An O atom (bonded to 1 In, 1 Ga and 2 Zn; 3.38 Å from the defect) at an O vacancy holding one H (charge -1; as H on metal; the missing O was bonded to 1 In, 1 Ga and 1 Zn; nearest metals In at 1.9 Å, Ga at 2.1 Å, Zn at 2.1 Å, Ga at 2.8 Å and Ga at 3.2 Å) in am-InGaZnO4 was studied in HSE06 on r²SCAN geometries (remark: such values missed their lab check; a learned potential made the glass; it may ionize in a larger cell; metals trap two of the electrons, and in HSE06 such forms are almost never as stable as charge +1), where its ¹⁷O QCC (C_Q) equals -2.24 MHz.